First-principles data

Within RPBE ΔSCF on r²SCAN+rVV10 geometries, a surface Ti atom (bonded to H and 8 Si, and to C and Pt of the adsorbate; level with the adsorbate-free surface's top heavy atom) beside reacted Pt(MeCp)Me3 (split into C3H9Pt (on Si and Ti) and C6H7 (on Ti)) on TiSi2(001) (Strukturbericht C54, clean surface) (adsorbate coverage of 0.64 per nm²) (remark: its lab check passed, but had no case like this; the thin slab distorts; the surface is metastable, as it has a lower form; its calibration, in a metal, may not carry over; other products may be lower) is found to have a Ti 2p3/2 core-level binding energy relative to EF (calibrated against one experimental peak) of 453.95 eV.
Within r²SCAN ΔSCF on r²SCAN+rVV10 geometries, a surface Ti atom (bonded to 5 N, and to C of the adsorbate; level with the adsorbate-free surface's top heavy atom) beside intact adsorbed acetylacetone (enol) on clean (100)-oriented TiN surface (adsorbate coverage of 0.86 per nm²) (remark: its lab check passed, but had no case like this; its calibration, in a metal, may not carry over) is found to have a Ti 2p3/2 core-level binding energy relative to EF (calibrated against one experimental peak) of 454.95 eV.
Within r²SCAN ΔSCF on r²SCAN+rVV10 geometries, a surface Ti atom (bonded to 5 O; 2.7 Å below the surface's top heavy atom; one of 3 alike) of chlorinated rutile TiO2(110), with 2.6 terminal Cl and 2.6 bridging Cl per nm² (remark: its lab check passed, but had no case like this; its calibration, in a metal, may not carry over; less sure for a transition metal in a compound) is found to have an EB(Ti 2p3/2) (E_vac = 0, calibrated to one experimental line) of 464.13 eV.